First-principles data

MnMgS₂ (space group P4̄m2)
functional: r²SCAN
maximum local magnetic moment: 4.16 Bohr magnetons
saturation magnetisation μ_0M_s: 0.00 T
min(E_non-FM) − E_FM: -106 meV per magnetic atom

Zn2Mn2GeO8 (space group C2/m)
functional: r²SCAN
maximum local magnetic moment: 2.48 Bohr magnetons
saturation magnetisation μ_0M_s: 0.00 T
min(E_non-FM) − E_FM: -9 meV per magnetic atom

RuSnYO₆ (space group Pna2₁)
functional: r²SCAN
maximum local magnetic moment: 1.49 Bohr magnetons
saturation magnetisation μ_0M_s: 0.00 T
min(E_non-FM) − E_FM: -37 meV per magnetic atom

InNiNb₆ (space group Pm3̄)
functional: r²SCAN
maximum local magnetic moment: 0.50 Bohr magnetons
saturation magnetisation μ_0M_s: 0.15 T
unsigned degree of spin polarisation at E_F: 2 %

FeSc₃ (space group Cmcm)
functional: r²SCAN
maximum local magnetic moment: 2.04 Bohr magnetons
saturation magnetisation μ_0M_s: 0.00 T
unsigned degree of spin polarisation at E_F: 0.00 %
min(E_non-FM) − E_FM: -55 meV per magnetic atom

chromium dichloride (space group Pnnm)
functional: r²SCAN
maximum local magnetic moment: 3.40 Bohr magnetons
saturation magnetisation μ_0M_s: 0.00 T
min(E_non-FM) − E_FM: -9 meV per magnetic atom
experiment: ordered moment 3.86 μB (distorted rutile, for Cr)

PdMnO₄ (space group P2₁2₁2)
functional: r2SCAN+U
maximum local magnetic moment: 2.56 Bohr magnetons
saturation magnetisation μ_0M_s: 0.00 T
min(E_non-FM) − E_FM: -16.5 meV per magnetic atom

Ti₃Sc (space group P6₃/mmc)
functional: r²SCAN
remark: the magnetic order is undecided
maximum local magnetic moment: 0.31 Bohr magnetons
saturation magnetisation μ_0M_s: 0.00 T
unsigned degree of spin polarisation at E_F: 2 %
min(E_non-FM) − E_FM: -0.3 meV per magnetic atom

Ca2Ru2O7 (space group P21)
functional: r²SCAN
maximum local magnetic moment: 1.31 Bohr magnetons
saturation magnetisation μ_0M_s: 0.00 T
min(E_non-FM) − E_FM: -109 meV per magnetic atom

NiV2O6 (space group C2/m)
functional: r²SCAN
remark: the magnetic order is undecided
maximum local magnetic moment: 1.61 Bohr magnetons
saturation magnetisation μ_0M_s: 0.00 T
min(E_non-FM) − E_FM: 0.0 meV per magnetic atom

CoYC (space group P4₂/mmc)
functional: r²SCAN
maximum local magnetic moment: 1.34 Bohr magnetons
saturation magnetisation μ_0M_s: 0.00 T
unsigned degree of spin polarisation at E_F: 0.00 %
min(E_non-FM) − E_FM: -70 meV per magnetic atom

Dy2Ni3B6 (space group Cmmm)
functional: r²SCAN
remark: 4f moments left out; the magnetic order is undecided
maximum local magnetic moment: 0.30 Bohr magnetons
saturation magnetisation μ_0M_s: 0.06 T
unsigned degree of spin polarisation at E_F: 18 %
min(E_non-FM) − E_FM: 3 meV per magnetic atom

Ga₂Mn₆BaK₃As₈ (space group P3̄m1)
functional: r²SCAN
maximum local magnetic moment: 4.03 Bohr magnetons
saturation magnetisation μ_0M_s: 0.00 T
unsigned degree of spin polarisation at E_F: 0.00 %
min(E_non-FM) − E_FM: -203 meV per magnetic atom

V₂Ti₂CrO₈ (space group P1)
functional: r2SCAN+U
maximum local magnetic moment: 2.41 Bohr magnetons
min(E_non-FM) − E_FM: -42 meV per magnetic atom

SrPo3 (space group I4/mmm)
functional: r²SCAN
remark: the magnetic order is undecided
maximum local magnetic moment: 0.22 Bohr magnetons
saturation magnetisation μ_0M_s: 0.05 T
unsigned degree of spin polarisation at E_F: 63 %
min(E_non-FM) − E_FM: 1 meV per magnetic atom

Cu₇Nb (space group Fm3̄m)
functional: r²SCAN
maximum local magnetic moment: 0.94 Bohr magnetons
saturation magnetisation μ_0M_s: 0.22 T
unsigned degree of spin polarisation at E_F: 39 %
min(E_non-FM) − E_FM: 79 meV per magnetic atom